Simulation summary

When wurtzite ZnO with Na on 8.33% of the cation sites and Sc on 8.33% of the cation sites (stress-free, one quasi-random Zn40Na4Sc4O48 cell, single domain) is calculated with GGA-PBEsol (remark: the same calculation in r2SCAN+rVV10 missed its lab check), the piezoelectric coefficient d33 is 17.4 pm/V, the piezoelectric coefficient d31 is -7.8 pm/V, the piezoelectric coefficient d15 is -12.4 pm/V and the effective thin-film piezoelectric constant d33,f, clamped in plane, along c is 8.11 pm/V.
We ran RPBE//r²SCAN+rVV10 on the reaction HCl(g) → Cl(surface) + 1/2 H2(g) on restructured clean β-Si3N4(0001) after a surface chlorine uptake of 2.7 atoms nm⁻² (lateral cell area of 1.50 nm²) (remark: not checked against measurements; a rebuilt layer, which a real surface needn't reach; its edge-sharing tetrahedra may be unusually reactive) and found that its mean energy of reaction for building up this coverage from zero is -0.79 eV.